Calculated properties

When MoIrNi in P2₁/m (-1.5% (001) biaxial strain) is calculated with PBEsol, the N(E) within ~0.2 eV of E_F is 0.735 states/eV per atom, the strain energy is 8.190 meV/atom and the mean in-plane stress σ_∥ (positive = tensile) is -6.643 GPa.

When UPtSb in P6₃/mmc is calculated with PBEsol (remark: doubtful: this method may have relaxed the cell to another structure than the given one), the N(E) within ~0.2 eV of E_F is 1.288 states/eV per atom.

We ran HSE06 on Y2IrNi3 in R-3m and found that its N(E) within ~0.2 eV of E_F is 0.648 states/eV per atom.

We ran r2SCAN+rVV10 on NiTa₂Se₆ in C2/m (at 1.5 GPa) and found that its N(E) within ~0.2 eV of E_F is 0.163 states/eV per atom.

We ran HSEsol on La₂GaAl₂Sb in P-6m2 and found that its N(E) within ~0.2 eV of E_F is 0.180 states/eV per atom.

When V6WMo in P4/mmm is calculated with PBEsol, the N(E) within ~0.2 eV of E_F is 1.403 states/eV per atom.

When MgMnRh2 in Fm-3m is calculated with r2SCAN+SOC (remark: not the ground state), the N(E) within ~0.2 eV of E_F is 0.855 states/eV per atom, the largest local magnetic moment (spin contribution) is 3.870 μB and the magnitude of the largest atomic orbital magnetic moment is 0.021 μB.

We ran r2SCAN on RhPt₃ in P4/nmm and found that its N(E) within ~0.2 eV of E_F is 1.595 states/eV per atom.

We ran LAK on MgGa in C2/m (+0.8% [001] uniaxial strain) (remark: doubtful: the cells may differ in a second way, such as a distortion that only some of them made, so their differences needn't come from the stated change) and found that its N(E) within ~0.2 eV of E_F is 0.341 states/eV per atom and its Fermi-surface average of v_F is 11.18 10⁵ m/s.

When HfWAg in P4/nmm (with the lattice vectors of HfTaAg) is calculated with PBEsol, the N(E) within ~0.2 eV of E_F is 0.466 states/eV per atom.

We ran OFR2 on Sc₃Sn in Pm-3m and found that its N(E) within ~0.2 eV of E_F is 2.047 states/eV per atom and its Fermi-surface average of v_F is 1.964 10⁵ m/s.

We ran PBEsol on Mn₂PdNi₆ in C2/m and found that its N(E) within ~0.2 eV of E_F is 1.447 states/eV per atom, its spin polarization near the Fermi level is -10.33 % and its largest local magnetic moment (spin contribution) is 3.172 μB.